- ordered Ta0.5Nb0.5As0.5P0.5 (space group Pc), (010) biaxial strain, ε = +0.5%: r2SCAN (remark: without LO-TO splitting) ω_max(Γ) 371 cm-1